Computed values

(001)-oriented Ba8PdO2 surface (space group C2/m, no. 12), O-terminated, with Ba beneath; r²SCAN+rVV10; shift of the outer O atoms toward the vacuum, relative to the slab midplane: -1.67 Å
Ga4GeS7 (space group Pc), (010) surface, ending in GaS over Ge; r2SCAN meta-GGA; shift of the outer Ga atoms toward the vacuum, relative to the slab midplane: -1.92 Å; shift of the outer S atoms toward the vacuum, relative to the slab midplane: -0.09 Å
(100)-oriented C7H9Cl4Hg2NO surface (space group P-1, no. 2), H2Cl-terminated, with CCl, H, C, C, N and Hg2C3H3 beneath; r²SCAN+rVV10; shift of the outer Cl atoms toward the vacuum, relative to the slab midplane: 0.27 Å
(11-24)-oriented CaHgPb surface (space group P6_3/mmc, no. 194), CaHgPb-terminated, with CaHgPb beneath; r2SCAN meta-GGA; shift of the outer Ca atoms toward the vacuum, relative to the slab midplane: -0.16 Å; shift of the outer Hg atoms toward the vacuum, relative to the slab midplane: -0.59 Å; shift of the outer Pb atoms toward the vacuum, relative to the slab midplane: 0.28 Å
Lu2MoO6 (space group I-42m), (103) surface, ending in O over O and Lu; r2SCAN meta-GGA; shift of the outer O atoms toward the vacuum, relative to the slab midplane: 0.06 Å
(101)-oriented ScRh2Ge surface (space group I4/mmm, no. 139), terminated by half a plane of Ge, with Rh beneath; r2SCAN meta-GGA; shift of the outer Ge atoms toward the vacuum, relative to the slab midplane: -0.21 Å
(30-2)-oriented SrZrSi2O7 surface (space group P2_1/c, no. 14), SrZrSiO4-terminated, with O beneath; r2SCAN meta-GGA; shift of the outer Sr atoms toward the vacuum, relative to the slab midplane: -0.21 Å; shift of the outer Zr atoms toward the vacuum, relative to the slab midplane: -0.27 Å; shift of the outer Si atoms toward the vacuum, relative to the slab midplane: -0.48 Å
(101)-oriented T-YTaO4 surface, O-terminated, with Y beneath; r2SCAN meta-GGA; shift of the outer O atoms toward the vacuum, relative to the slab midplane: 0.06 Å
TmRh3B (space group Pm-3m), (111) surface, ending in half a plane of B over TmRh3; r2SCAN meta-GGA; shift of the outer B atoms toward the vacuum, relative to the slab midplane: -0.12 Å
Zn4Ta2O9 (space group P-3c1), (10-11) surface, ending in O (out of 3 O) over Zn (out of Zn2Ta), O, 2 O, ZnTa (out of Zn2Ta), 2 O (out of 3 O) and Zn2Ta; r2SCAN meta-GGA; shift of the outer O atoms toward the vacuum, relative to the slab midplane: -0.11 Å
(111)-oriented Sr2CoSbO6 surface (space group C2/m, no. 12), terminated by 2 O, with O beneath; r²SCAN+U; shift of the outer O atoms toward the vacuum, relative to the slab midplane: -0.15 Å
KZnAs (space group P63/mmc), (11-20) surface, ending in KZnAs over KZnAs; r²SCAN+rVV10; shift of the outer K atoms toward the vacuum, relative to the slab midplane: 0.27 Å; shift of the outer Zn atoms toward the vacuum, relative to the slab midplane: -0.54 Å; shift of the outer As atoms toward the vacuum, relative to the slab midplane: 0.18 Å
RbMnO2 (space group P-1), (110) surface, ending in Rb over Rb and Rb; r²SCAN+U; shift of the outer Rb atoms toward the vacuum, relative to the slab midplane: 0.17 Å
(10-1)-oriented Nb9WO25 surface (space group C2, no. 5), terminated by half a plane of O, with NbO beneath; r²SCAN+U; shift of the outer O atoms toward the vacuum, relative to the slab midplane: -0.21 Å
(010)-oriented Ba3P14 surface (space group P2_1/c, no. 14), terminated by half a plane of Ba, with P beneath; r2SCAN meta-GGA; shift of the outer Ba atoms toward the vacuum, relative to the slab midplane: -0.30 Å
(10-10)-oriented EuAuAs surface (space group P6_3/mmc, no. 194), terminated by half a plane of Eu, with AuAs beneath; r2SCAN meta-GGA; shift of the outer Eu atoms toward the vacuum, relative to the slab midplane: -0.39 Å
Ca3Ir3Zn (space group Cmcm), (010) surface, ending in 2 Ca over Ir; r2SCAN meta-GGA; shift of the outer Ca atoms toward the vacuum, relative to the slab midplane: -0.19 Å
BiInTaO6 (space group P42nm), (110) surface, ending in O over 2 O; r2SCAN meta-GGA; shift of the outer O atoms toward the vacuum, relative to the slab midplane: -0.07 Å
ZrGeO4 (space group I41/a), (110) surface, ending in O over O and ZrGe; r2SCAN meta-GGA; shift of the outer O atoms toward the vacuum, relative to the slab midplane: 0.24 Å
(100)-oriented Ta4Rh5 surface (space group I4/mmm, no. 139), terminated by half a plane of Ta2Rh, with 2 Rh beneath; r2SCAN meta-GGA; shift of the outer Ta atoms toward the vacuum, relative to the slab midplane: -0.28 Å; shift of the outer Rh atoms toward the vacuum, relative to the slab midplane: -0.04 Å
(010)-oriented Ag2NiRhF8 surface (space group P2/m, no. 10), terminated by half a plane of NiF2, with Ag beneath; r2SCAN meta-GGA; shift of the outer Ni atoms toward the vacuum, relative to the slab midplane: -0.32 Å; shift of the outer F atoms toward the vacuum, relative to the slab midplane: 0.07 Å
(100)-oriented CsCl-type TiRh surface, terminated by half a plane of Rh, with Ti beneath; r2SCAN meta-GGA; shift of the outer Rh atoms toward the vacuum, relative to the slab midplane: -0.27 Å
NaGe3P3 (space group Pmc21), (010) surface, ending in NaP over Ge; r2SCAN meta-GGA; shift of the outer Na atoms toward the vacuum, relative to the slab midplane: -0.35 Å; shift of the outer P atoms toward the vacuum, relative to the slab midplane: 0.14 Å
(010)-oriented Y2CrS4 surface (space group Pca2_1, no. 29), terminated by S (out of YCrS3), with YCrS2 (out of YCrS3) and Y beneath; r2SCAN meta-GGA; shift of the outer S atoms toward the vacuum, relative to the slab midplane: -0.54 Å